DFT results

* Si(111), with one H on each top Si atom, band of the bend of SiH bonded to three Si (10 modes per cell) at the reacting site before the step Si-H* + Hf(NEtMe)4 → Si-Hf(NEtMe)3* + HNEtMe, 1.2 nm² cell: rev-vdW-DF2 ω_harm (intensity-weighted mean) 601 cm⁻¹
* α-cristobalite SiO2(101) at a coverage of 4.9 NH2 nm⁻², band of the Si-N stretch of NH bonded to Hf and Si (mixed with the motion of the slab's own bonds; one mode per cell) at the reacting site after the step N-H* + HfCl4 → N-HfCl3* + HCl, lateral cell size 1.6 nm²: r2SCAN+rVV10 (remark: such values missed their lab check in r2SCAN+rVV10; one of several forms of this termination; the product may have lower forms) harmonic wavenumber 937 cm⁻¹